First-principles data

Within HSE, Pd3Cu5 [Cmmm] (+1.6% uniaxial strain along [001]) (remark: doubtful: it relaxed to a cell whose proportions differ from the given one's by over 8%) is found to have a mean density of states in a window of roughly ±0.2 eV centred on EF of 0.231 states/eV per atom, a strain-induced change in total energy of -1.034 meV/atom and a σ (uniaxial, tension positive) of -1.244 GPa.
Within r²SCAN, CuGaSn [F-43m] is found to have a mean density of states in a window of roughly ±0.2 eV centred on EF of 0.335 states/eV per atom, an average band velocity magnitude at EF of 11.85 10⁵ m/s, a Voigt–Reuss–Hill shear modulus of 25.23 GPa, a modulus of elasticity (Hill average) of 68.38 GPa, an elastic tensor component C11 of 110.8 GPa and an elastic tensor component C12 of 62.55 GPa.
Sn2Cd2STe2Se [Pm] was studied in r2SCAN+rVV10, where its mean density of states in a window of roughly ±0.2 eV centred on EF equals 0.153 states/eV per atom.
Within GGA-PBEsol, NiY2N2 [I4/mmm, tetragonal] is found to have a mean density of states in a window of roughly ±0.2 eV centred on EF of 0.255 states/eV per atom, a Voigt–Reuss–Hill shear modulus of 91.38 GPa, a modulus of elasticity (Hill average) of 229.2 GPa, an elastic tensor component C11 of 288.7 GPa, an elastic tensor component C12 of 95.56 GPa and an elastic tensor component C13 of 70.68 GPa.